Calculated properties

Within BEEF-vdW on rev-vdW-DF2 geometries, an ordered monolayer of the carboxylic acid C8H8O2 (R-COOH → RCOO* + ½ H2, R = benzyl) on bare Cu(100) surface (4.51 molecules per nm², 2 per cell) (remark: this kind of calculation missed its lab check; such changes were mostly too negative) is found to have a Φ_coated − Φ_uncoated of -0.47 eV.
An O atom (neighbours Ga at 1.84 Å (which has 4 O), Ga at 1.90 Å (5 O), In at 2.39 Å (5 O)) in amorphous 1:2:1 indium-gallium-zinc oxide (defect-free, quenched sample 6) was studied in LAK ΔSCF on r2SCAN geometries (remark: not checked against measurements; a learned potential made the glass), where its O 1s binding energy relative to the average for oxygen in the defect-free film equals -0.17 eV.
A defect pair of sulfur-site chlorine and the zinc vacancy in sphalerite (ZnS) (charge -1, atom: Zn with 3 S at 2.30 to 2.32 Å and 1 Cl at 2.44 Å, 2.4 Å from the defect) was studied in HSE06 ΔSCF on r2SCAN geometries (remark: such values missed their lab check, which had only other elements), where its ΔBE(Zn 2p) vs. defect-free bulk equals 0.04 eV.
the R3m phase of InGaZnO4 with fluorine impurities occupying 1% of the oxygen lattice sites (4.9×10²⁰ per cm³) (crystal with Ga and Zn in separate layers, periodic array of neutral dopants, site beside 1 Ga and 3 Zn, at the undoped r2SCAN lattice, site symmetry 3m, no spin-orbit coupling) was studied in LAK on r2SCAN geometries (remark: not checked against measurements; another form is close in energy, and other methods may prefer it), where its Fermi level position above the CBM (pristine host, same electron density, compensating jellium) equals 0.763 eV.
Within B3LYP-D4/C-PCM, intermediate 1 in the scission of the Ta-O bond of Ta2O5 (cluster model TaO(OH)2-OTaO(OH)2) by H3PO4 in an aqueous medium (no further explicit waters, etchant at 1 mol/L, a path on which the metal first binds the new group; at this point: with the bond whole and a new group other than water on the metal) is found to have a Ta–O(leaving group) distance of 1.955 angstrom.
Within r2SCAN+rVV10, the reaction Si-O + CH3OH → Si-OCH3 + H-O of one molecule with one Si-O bond in Si22C22O33H66 supercell representing low-k OSG (SiCOH) with one terminal methyl per Si (at one 1.63 Å bond picked for a low transition state, with the attacked Si bonded to 3 O and 1 C, and the leaving O to 2 Si at an angle of 132° to the bond, at the transition state) (remark: the glass is a bond-switching model; the highest of 2 saddles) is found to have an atoms-in-molecules (AIM) charge on the Si undergoing attack of 3.15 e, an atoms-in-molecules (AIM) net charge of the leaving oxygen of -1.55 e, a Bader charge of the molecule-derived O of -1.32 e and a Bader charge of the transferred hydrogen of 0.67 e.
an O vacancy with added NH near the interface of amorphous HfO2 on amorphous In2O3 (1.0 Å into the amorphous HfO2 from interface 1) was studied in HSE06 hybrid DFT (remark: one site in one model; the passivant doesn't stay bonded at the defect; the defect moves or rebonds away from this site; its depth differs with its charge; this method missed its lab check), where its Fermi-contact term A_iso for N-14, atom of highest spin density, q = +5 equals 42.8 MHz.
Within rev-vdW-DF2//r2SCAN+rVV10, the reaction H(surface) + 1/2 F2(g) → F(surface) + 1/2 H2(g) on diamond(100)-(2×1), with one H on each dimer atom, after replacing 1.0 H per nm² by F (1.01 nm² cell) (remark: r2SCAN+rVV10 missed its lab check on metals) is found to have a mean differential reaction energy over the range from zero to this coverage of -2.08 eV.
A defect pair of gallium-site copper and a gallium antisite on the arsenic site in gallium arsenide (GaAs) (in its lowest form at each charge) was studied in HSEsol (remark: the spin is unsure), where its relaxation volume in charge state 0 equals 1.8 Å3, its min. slope of formation energy vs. (001) biaxial tensile strain across orientational variants of the defect, charge 0 equals -38 meV/%, its biaxial strain coefficient of the defect formation energy ((001) plane, tensile positive), highest value over all orientations, charge state 0 equals 4 meV/%, its rate of change of the formation energy with uniaxial-stress tensile strain along [110], q = 0, lowest value over orientations equals -86 meV/% and its strain sensitivity of the defect formation energy under [110] uniaxial tensile stress, signed maximum over orientations (q = 0) equals 49 meV/%.
the GeHF2-SiH3 + HO2⁻ reaction in aqueous solution (Ge–Si bond oxidation, SiGe cluster model) (3 further explicit waters, etchant at 1 mol/L, multistep oxidation) was studied in PBE0-D3(BJ)/SMD//B3LYP-D4 (remark: this method missed its lab check; counts from a minimum that may not be reached; ωB97M-V's barriers for Ge and SiGe are far above those from measured etch rates), where its log10 of the reaction rate per bond in 1/s from the Eyring equation at 25 °C with 1 M etchant equals 2.4.
Within r2SCAN+rVV10, the band of the symmetric N-C stretch of CH3 bonded to N (3 modes per cell) at the reacting site after the step La-O-H* + Hf(NMe2)4 → La-O-Hf(NMe2)3* + HNMe2 (earlier: LaCp3 binds at O-H and loses Cp as CpH, then H2O replaces the grafted group's Cp with OH, releasing CpH (twice)) on α-cristobalite SiO2(101) with 4.9 single silanols per nm² (1.6 nm² cell) (remark: not checked against measurements; other bonds also changed, which the equation doesn't show; the product may have lower forms) is found to have an IR band intensity per simulation cell (electric field along the surface normal) of 33 km/mol.
Within HSE06-D3(BJ)//r2SCAN+rVV10, the reaction AsH3(g) → AsH2* + H* (dissociative adsorption; AsH2 goes to the Ga adatom and H to the N rest atom) at an adatom and the nearest rest atom (bare Ga and bare N) on clean GaN(000-1)-2×2 with Ga adatoms (1.05 nm² cell) (remark: not checked against measurements) is found to have an adsorption energy before reaction (negative if bound) of -0.91 eV and a reaction energy from separated reactants to product of -3.71 eV.
Within LC-ωPBE-D3(BJ)/SMD//B3LYP-D4, the aqueous cleavage of the Si-O bond of SiF3-OSiF3 (a cluster model of SiO2) by H3PO4 (3 further explicit waters, etchant at 1 mol/L, associative path) (remark: this method missed its lab check) is found to have a free energy of the pre-reaction complex with respect to the isolated reactants at 25 °C of 19.7 kJ/mol, a first transition-state free energy with respect to infinitely separated reactants (silicon–oxygen bond formation and hydrogen transfer, 25 °C) of 18.2 kJ/mol, a relative Gibbs energy of intermediate 1 (adduct, 25 °C, separated reactants = 0) of -3.2 kJ/mol, a Gibbs free energy of TS2 (Si–O bond formation) relative to the separated reactants at 25 °C of 17.5 kJ/mol, a Gibbs energy ΔG of the 2nd intermediate (addition complex) relative to the infinitely separated reactants at 25 °C of -9.3 kJ/mol and a ΔG‡(TS3) relative to separated reactants (Si–O scission + 2 H transfers, 25 °C) of 31.0 kJ/mol.
the gas-phase reaction of HfF4 with Al(N(CH3)2)3 giving Hf(N(CH3)2)F3 and Al(N(CH3)2)2F by ligand exchange was studied in collision theory for hard spheres 5 Å across (remark: not checked against measurements; no saddle was found, and the real rate may be far lower; the pair may be trapped as a complex), where its common logarithm of an upper bound on the second-order rate coefficient in cm³ molecule⁻¹ s⁻¹ at 100 °C in the infinite-pressure limit equals -9.7, its common logarithm of an upper bound on the second-order rate coefficient in cm³ molecule⁻¹ s⁻¹ at 200 °C in the infinite-pressure limit equals -9.6, its common logarithm of an upper bound on the second-order rate coefficient in cm³ molecule⁻¹ s⁻¹ at 300 °C in the infinite-pressure limit equals -9.6 and its common logarithm of an upper bound on the second-order rate coefficient in cm³ molecule⁻¹ s⁻¹ at 400 °C in the infinite-pressure limit equals -9.5.
Within HSE06 hybrid DFT, the Ga interstitial at the a-SiO2/a-InGaZnO4 interface, structural model 2 (0.5 Å into the amorphous InGaZnO4 from interface 2, bonded to 5 O at charge +3, bonded to 1 In + 3 O at charge +1) (remark: one site in one model; the defect moves or rebonds away from this site) is found to have a total spin magnetisation in charge state +2 of 1 μ_B, a d_min of the Ga atom (bond to O, q = +2) of 1.840 angstrom, an IAO partial charge on Ga (charge state +2) of 1.10 e and a largest Hirshfeld-projected spin on any one atom, an In atom, charge state +2 of 0.61 μ_B.
An O atom (bonded to 1 H at 0.98 Å, 1 Ga at 1.92 Å and 2 In at 2.23 to 2.47 Å; bonded to the added H; 5.8 Å into the amorphous InGaZnO4 from the interface) at C on O's site with added H (charge +7; 4.6 Å into the amorphous InGaZnO4 from the interface) in a stack of amorphous Al2O3 on amorphous InGaZnO4 was studied in HSE06 ΔSCF (remark: atoms' shifts narrowly missed their lab check; one small model of the interface; includes a wider rearrangement of the stack; an unsure alignment; atoms move off their sites), where its O 1s chemical shift from the average binding energy in the bulk-like region of the amorphous InGaZnO4 in the absence of the defect equals 2.59 eV.
Within r2SCAN meta-GGA, W-doped rutile GeO2 (P42/mnm) with 6.25% of the Ge sites substituted (2.2×10²¹ cm⁻³) (periodic array of neutral dopants, at the undoped r2SCAN lattice, site symmetry mmm, no spin-orbit coupling) (remark: not checked against measurements; another form is close in energy, and other methods may prefer it; dopant states pin the Fermi level, so the carrier count is an estimate) is found to have a dopant-induced VB edge shift (host-core reference) of -0.044 eV, a valence-band-edge spectral weight after doping of 99 %, a tungsten character of the valence band edge of 0.1 %, a VB edge exchange splitting (minority spin minus majority spin) of 0.017 eV, a shift of the conduction band minimum on doping, referenced to the host atomic cores of 0.250 eV and a band-unfolding weight of the CBM state of 92 %.
perovskite SrTiO3 with 4 Ca for Sr and 4 Zr for Ti in 8 formula units (one quasi-random cell, stress-free, space group P1) was studied in DD-PBE0 on r2SCAN+rVV10 geometries (remark: not checked against measurements), where its theoretical energy band gap equals 4.5 eV.
NH3-induced Si–Si bond scission in the silicon model cluster Si(SiH3)2(OH)–SiH3 in the aqueous phase (3 further explicit waters, etchant at 1 mol/L, associative path) was studied in ωB97M-V/SMD//B3LYP-D4 (remark: this method missed its lab check; rough, as its top isn't a saddle), where its gas-phase ΔE_el part of the activation Gibbs energy at 25 °C equals 100.5 kJ/mol, its implicit solvation contribution to the free energy barrier at 25 °C equals -50.8 kJ/mol, its zero-point energy contribution to the Gibbs free energy of activation at 25 °C equals 9.4 kJ/mol, its finite-temperature enthalpy correction to the Gibbs free energy barrier (without ZPVE) at 25 °C equals -4.0 kJ/mol and its entropy term (-TΔS) of the free energy barrier at 25 °C equals 62.1 kJ/mol.
An F atom (bonded to In of the surface) of reacted ClF3 (split into ClF2 (on In and O) and F (on In)) on bare (111) surface of cubic bixbyite In2O3 (coverage 0.56 per nm²) was studied in PBEsol ΔSCF on r2SCAN+rVV10 geometries (remark: its lab check passed, but had no case like this; other products may be lower), where its F 1s core ionization energy (relative to the vacuum level of the surface with no adsorbate, calibrated using one experimental peak) equals 688.98 eV.
A recoiling Al atom in AlSb (space group F-43m) (bonded to 4 Sb, 144-atom cell at 0 K, kicked about 3° off [100], 53° from pointing at a bonded neighbour, on a line that passes 2.0 Å from the Sb atom 4.7 Å ahead) was studied in r2SCAN molecular dynamics, where its greatest distance of the primary recoil atom from its original site for an initial kinetic energy of 6.91 eV equals 3.10 angstrom, its greatest distance of the primary recoil atom from its original site for an initial kinetic energy of 8.29 eV equals 3.58 angstrom, its greatest distance of the primary recoil atom from its original site for an initial kinetic energy of 9.95 eV equals 3.95 angstrom, its greatest distance of the primary recoil atom from its original site for an initial kinetic energy of 11.9 eV equals 4.25 angstrom, its greatest distance of the primary recoil atom from its original site for an initial kinetic energy of 13.1 eV equals 4.39 angstrom and its greatest distance of the primary recoil atom from its original site for an initial kinetic energy of 14.3 eV equals 6.46 angstrom.
P21/c Hf0.5Zr0.5O2 with 3.12% of the cations replaced by Be, charge-balanced by O vacancies at 1.56% site concentration (clamped to the polar phase's (001) plane at 0% biaxial strain, in its own lowest orientation, one quasi-random Zr16Hf15BeO63 cell) was studied in HSE06 on r2SCAN+rVV10 geometries (remark: not checked against measurements), where its energy of the highest filled state with respect to the polar Pca2_1 film's, with the anions as the alignment reference equals 0.01 eV and its lowest unoccupied level relative to that of the polar Pca21 film, aligned at the anions equals -0.19 eV.
Within DD-RSH-CAM, aluminum-site bismuth in Al8 As7 Sb1 (space group #216) (an ordered alloy, on the 16e site with 4 As neighbours at a mean 2.48 Å) is found to have a zero-phonon energy for electron capture at a centre of charge +1 of 0.97 eV, a lattice relaxation energy for electron capture by the +1 charge state of 0.15 eV, a mean phonon energy E_ph for capture of an electron by the +1 charge state of 32 meV, a lower bound on the electron–phonon coupling strength (Huang–Rhys S) for electron capture at defect charge +1 of 4.7, a classical barrier for electron capture by multiphonon emission at a center of charge +1 of 1.10 eV and an emission peak energy for radiative electron capture in charge state +1 of 0.82 eV.
The reaction H2Se(g) → SeH* + H* (dissociative adsorption) at facing atoms of two dimer rows (bare Si and bare Si) on clean Si(001)-(2×1) surface (2.36 nm² cell) was studied in r2SCAN+rVV10 (remark: not checked against measurements; a state with two lone dangling bonds may have a lower, spin-polarized form), where its reaction energy from separated reactants to product equals -2.54 eV.
A defect pair of aluminum-site gallium and a copper interstitial in α-Al2O3 (space group #167) (charge +2, spin 1/2, about C1 symmetry, nucleus: O with 4 Al at 1.89 to 2.10 Å and 1 Cu at 2.00 Å, 2.0 Å from the atom with the most spin) was studied in r2SCAN on HSE06 geometries, where its e²qQ/h for ¹⁷O equals 1.87 MHz and its Voronoi atomic spin population ρ equals 0.046 electrons.
Within rev-vdW-DF2, MoBr4 adsorbed on Mo(110) with an Al precoverage of 14.3 nm⁻² (1.12 nm² cell) (remark: it may split as it lands) is found to have a shortest Mo–Al bond length between adsorbate and surface of 2.60 angstrom, a shortest Br–Al bond length between adsorbate and surface of 2.54 angstrom and a r_max(Mo–Br), adsorbate-internal bonds of 2.65 angstrom.
layered hexagonal ZnO co-doped with 25 cat% Li and 25 cat% Al, held flat (stress-free, one quasi-random Zn24Li12Al12O48 cell) was studied in r2SCAN meta-GGA (remark: not checked against measurements), where its energy relative to the wurtzite phase equals 64.0 meV per formula unit.
Within r2SCAN+rVV10, P (space group #64) (black-phosphorus-type structure, axes a < c < b, in tension along [100], other stresses relaxed) is found to have a length of the most stretched P–P bond at 0% tensile strain of 2.211 angstrom, a length of the most stretched P–P bond at 1% tensile strain of 2.220 angstrom, a length of the most stretched P–P bond at 2.5% tensile strain of 2.234 angstrom, a length of the most stretched P–P bond at 5% tensile strain of 2.258 angstrom, a length of the most stretched P–P bond at 7.5% tensile strain of 2.282 angstrom and a length of the most stretched P–P bond at 10% tensile strain of 2.306 angstrom.
One impact of a neutral 50 eV Ar atom on two-dimensional MoS2 monolayer (incident at 75° from the normal, on a line that passes 1.74 Å from S at the top and 1.81 Å from S at the top, slab at 0 K, depths below the host's highest atom, negative above it) was studied in r2SCAN molecular dynamics (remark: one trajectory, not a mean), where its nearest-neighbor distance of the projectile at t = 125.6 fs equals 3.99 angstrom.
Within LAK on r2SCAN geometries, Pmc21 MgZnO2 doped with 2.6×10^21 cm^-3 W on Mg sites (12.5% substitution) (ordered alloy, periodic array of neutral dopants, at the undoped r2SCAN lattice, no spin-orbit coupling) (remark: not checked against measurements; the host is distorted throughout the cell; one dopant per cell can't show mixed charge states) is found to have a number of delocalized host-band carriers per dopant atom of 0.00.
Within ωB97X-D3(BJ), the gas-phase protolysis TiFI3 + HI → TiI4 + HF is found to have a r(Ti–I) for the bond formed in the first product of 2.49 angstrom, a Mayer bond order of the new Ti-I bond in the first product of 1.33, a q_Ti (Hirshfeld, product 1) of 0.17 e, a H–F internuclear separation for the new bond in the second-listed product of 0.93 angstrom and a second-product Mayer bond order for the newly created H–F bond of 0.97.
An O atom (bonded to 2 In and 1 Ga; 2.98 Å from the defect) at interstitial H (charge -1; as H on metal; nearest metals In at 1.8 Å, Ga at 2.4 Å, Ga at 2.9 Å, In at 2.9 Å and Zn at 3.0 Å) in amorphous 3:2:1 indium-gallium-zinc oxide was studied in r2SCAN meta-GGA (remark: such values missed their lab check; a learned potential made the glass; usually not the lowest form at this charge), where its C_Q(¹⁷O) equals 5.43 MHz and its quadrupole asymmetry parameter η equals 0.82.